Calculations on an O atom (bonded to 2 Ga and 1 Zn; 3.08 Å from the defect) at an O vacancy holding two H (charge +2; as one H on metal and a hydroxyl; the missing O was bonded to 2 Ga and 1 Zn; nearest metals Zn at 1.7 Å, Ga at 1.8 Å, Ga at 3.1 Å, Ga at 3.3 Å and Ga at 3.3 Å) in amorphous GaZnO_x (Ga/Zn = 2/1) with LAK on r2SCAN geometries (remark: such values missed their lab check; a learned potential made the glass; includes a lasting rearrangement of the glass) yield a C_Q (e²qQ/h) of ¹⁷O of 3.70 MHz.
Calculations on the gas-phase oxygen transfer Pt(CH3)2(CO)2 + N2O → PtO(CH3)2(CO)2 + N2 with PBE0-D3(BJ)//ωB97X-D3(BJ) (remark: the same calculation in ωB97M-V missed its lab check on transition metals' reaction enthalpies; a species has a lower, rearranged form) yield an enthalpy change of the reaction at 298 K of 93.2 kJ mol⁻¹.
Calculations on polar orthorhombic (Pca21) HfO2 with Tm on 6.25% of the cation sites and compensating vacancies on 1.56% of the O sites (stress-free, one quasi-random Hf30Tm2O63 cell, lowest unconstrained path found for polarization reversal in 32 formula units) with HSE06 on r2SCAN+rVV10 geometries (remark: not checked against measurements) yield a polarization switching barrier of 62.1 meV per formula unit.
With ωB97M-V/C-PCM//B3LYP-D4, we obtain for the aqueous cleavage of the Si-N bond of Si(NH2)2-NH in the ring Si(NH2)2NH(SiH2NH)3 (a cluster model of silicon nitride) by OH⁻ (3 further explicit waters, etchant at 1 mol/L, an alternative to the lowest path found, associative path) (remark: this method missed its lab check; ωB97M-V's Si-N barriers are far below those from measured etch rates) a Gibbs free energy barrier at 25 °C (largest rise from the reactants or any preceding minimum) of 88.1 kJ mol⁻¹.
Calculations on one H2O molecule in MgAl$_2$O$_4$ in the amorphous state (diffusion bottleneck in a single cell, its center 1.09 Å from the closest atom of the guest-free glass, closest contact d(H–O) = 1.47 Å) with PBE0-D3(BJ) on r2SCAN+rVV10 geometries (remark: not checked against measurements; a learned potential made the glass; bonds of the glass change; for the intact gas, which may also react with the glass; the gas reacts beyond the saddle) yield an activation energy of permeability (peak of the lowest-barrier path across the glass, gas-phase reference) of 2.29 eV and a migration energy E$_m$ (deepest site to the peak of the lowest-barrier path across the glass) of 2.57 eV.
With rev-vdW-DF2, we obtain for atomic F adsorbed on Al-terminated Al3Ta(110) precovered with 2.9 C2H5 per nm² (1.4 nm² cell) (remark: this method missed its lab check on clean surfaces) a surface binding energy of the adsorbate, E$_b$ (negative if bound) of -5.43 eV and an E$_{ads}$ − E$_{ads}$(clean surface), positive if weaker of 0.15 eV.
With DFT (r2SCAN), we obtain for Cu on B's site in c-BN (net spin 2 μB at charge 0 and 1 μB at charge -1, in a metastable form at charge 0) (remark: such energies were too low in their lab check) a classical (Franck-Condon) emission energy for radiative electron capture at charge 0 of 3.00 eV, a vertical photoionisation energy for electron release from charge state -1 of 3.72 eV, a classical (Franck-Condon) emission energy for radiative hole capture at charge -1 of 1.27 eV and a Franck-Condon photoionization energy for hole release from charge 0 of 2.00 eV.
Calculations on CH$_3$C(CH$_2$)N_ad → CH$_3$CN_ad + CH$_2$_ad on N-precovered CoSi$_2$(111) (Si-term., 5.4 N_ad/nm²) (1.12 nm² surface supercell) with optB88-vdW//rev-vdW-DF2 (remark: the same calculation in rev-vdW-DF2 missed its lab check on clean surfaces' barriers; the layer has a lower arrangement that the search missed; the barrier may be too high, as the path starts above the reactants' lowest state; the surface itself rearranges; may include a further rebuilding of the surface; the layer is metastable) yield a transition-state energy relative to that on the clean surface, both referenced to the gas phase of -0.05 eV.
With ωB97M-V/C-PCM//B3LYP-D4, we obtain for the rupture of the Si–N linkage upon HF$_2$⁻ attack on Si(OH)$_3$–NHSi(NH$_2$)$_3$ (a molecular model of silicon nitride) in aqueous media (3 additional explicit water molecules, 1 M etchant, associative mechanism) (remark: this method missed its lab check; the vibrations don't confirm a saddle) a ΔG of TS2 vs. separated reactants (Si–N cleavage, 25 °C) of 14.5 kJ mol⁻¹.
Calculations on the (Si$_\text{Ga}$–N$_\text{i}$) defect complex in wurtzite GaN (space group P6$_3$mc) (charge +1, spin 1/2, about Cs symmetry, nucleus: Ga with 4 N at 1.93 to 1.95 Å, 4.55 Å from the atom with the most spin, mean of 2 alike) with r2SCAN on HSE06 geometries yield a ⁶⁹Ga nuclear quadrupole coupling eQV_zz/h of -5.50 MHz and a ∫(ρ↑ − ρ↓) dV over the atom's Voronoi cell of 0.003 electrons.
With harmonic transition-state theory on r2SCAN+rVV10//rev-vdW-DF2, we obtain for the reaction ZnI2* → ZnI* + I* on Mo(110) (remark: the same calculation in rev-vdW-DF2 missed its lab check on barriers; a bond is so stretched that an adsorbate may be little more than its pieces) a decadic logarithm of the forward rate coefficient in s⁻¹ at 200 °C of 11.8, a decadic logarithm of the forward rate coefficient in s⁻¹ at 300 °C of 11.8, a decadic logarithm of the forward rate coefficient in s⁻¹ at 400 °C of 11.9 and a log10 of the reverse reaction rate per site in s⁻¹ at unit coverages and 300 °C of 8.3.
Calculations on the gas-phase dissociative ionization e⁻ + SbH2(OtBu) → SbH2⁺ + OtBu + 2 e⁻ with B2GP-PLYP-D3(BJ)//ωB97X-D3(BJ) (remark: not checked against measurements) yield a thermochemical threshold at 0 K of 11.40 eV.
With DFT-PBEsol, we obtain for diffusion of B along the (10$\bar{1}$3)[1$\bar{2}$10] symmetric tilt GB in hcp Ru (remark: the same calculation in r2SCAN missed its lab check) an energy of substitutional B relative to the lowest-energy B configuration there of 2.08 eV and an energy of the B interstitial relative to the lowest-energy B configuration there of 0.00 eV.
With hybrid DFT (HSE06), we obtain for the (Ge$_\text{Si}$–P$_\text{Si}$) defect complex in β-Si$_3$N$_4$ (spin magnetic moments of 0 and 1 μB in charge states +1 and 0, respectively) (remark: one charge is never the lowest (negative U); from an extrapolated curve; such barriers missed their lab check, and real ones can be far lower) a classical thermal barrier for electron capture from the 1D configuration-coordinate model, starting charge state +1 of 0.01 eV.
With ωB97M-V/SMD//B3LYP-D4, we obtain for the aqueous cleavage of the Ge-O bond of Ge(GeH3)3-OH (a cluster model of germanium) by acid hydrolysis with H3O⁺ (3 additional explicit water molecules, 1 M etchant, associative mechanism) (remark: this method missed its lab check; the change with temperature is unreliable; the vibrations don't confirm a saddle) a Gibbs free energy barrier at 80 °C (largest rise from the reactants or any preceding minimum) of 42.8 kJ mol⁻¹, a log10(k$_{Eyring}$/s⁻¹) per bond at 80 °C with 1 mol/L etchant of 6.5, a Gibbs free energy barrier at 160 °C (largest rise from the reactants or any preceding minimum) of 58.4 kJ mol⁻¹ and a log10(k$_{Eyring}$/s⁻¹) per bond at 160 °C with 1 mol/L etchant of 5.9.
Calculations on the (Zr$_\text{Ga}$–V$_\text{Ga}$) defect complex in monoclinic Ga$_2$O$_3$ (at Ga sites with 4 O neighbors (average 1.84 Å) and 4 O neighbors (average 1.84 Å), spin moment 2 μB in the +2 charge state and 1 μB in the +1 charge state) with hybrid DFT (HSE06) (remark: the same atoms are lower as another defect; one charge is never the lowest (negative U); the pair isn't bound at some charges) yield a charge-state transition level (2+/1+) referenced to the VBM of 1.22 eV and a charge-state transition level (2+/1+) under the CBM of 2.99 eV.